Simulation summary

According to r²SCAN+rVV10, Li3Ag4Cd6In7S20 [I-4] has a ρ of 4.45 g/cc and a cohesive energy E_c of 3.41 eV/atom.
According to DFT-r2SCAN, Zr3Mo4Ge2Si2 [Immm] has a cell volume per atom of 17.1 Å^3/atom.
At the DFT-HSE06 level, Hf2B2O7 [Pnma] shows a theoretical direct gap E_g^dir of 6.60 eV.
At the DFT-r2SCAN level, Cr2Zr2TiO12 [P-1] shows a G of 49 GPa and a Young's modulus of elasticity of 127 GPa.
At the r²SCAN+rVV10 level, Cs2HgSiTe4 [P-1] shows a ρ of 5.14 g/cc, an energy above the convex hull of competing phases of 12 meV/atom and a cohesive energy E_c of 2.82 eV/atom.
According to DFT-r2SCAN, Sc3HfN [P-3m1] has a G of 48 GPa and a Young's modulus of elasticity of 122 GPa.
According to DFT-r2SCAN, Pt8Ge [I4/mmm] has a cell volume per atom of 15.2 Å^3/atom.
According to r²SCAN+rVV10, LiCdZnTe3 [P-3m1] has a magnetization M of 0.00 μB/atom.